First-principles data

Crystal, Space group, Theory, CBM effective mass [m0]
CdNa2Br4, Cmmm, PBEsol+D3(BJ), 0.33
Sr3PCl3, Pm-3m, DFT (r2SCAN), 0.44
SnCdNa2Te4, I-4, DFT (PBEsol), 0.21
CaCAs2, R-3m, MS2, 0.84
Sn3TiS6Se2, R-3m, DFT (r2SCAN), 0.56
SnK2TeO6, R3, r2SCAN+D3(BJ), 0.47
AgLa3O6, P2/m, hybrid DFT (HSE06), 1.27
Ga2CdBa2O6, C2/m, BEEF-vdW, 0.36